compound & space group & system & method & remark & highest optical phonon frequency at Γ [cm^-1] \\
\hline
Ti3MnFe2 & P4/mmm & at 8 GPa & PBEsol & without LO-TO splitting & 388 \\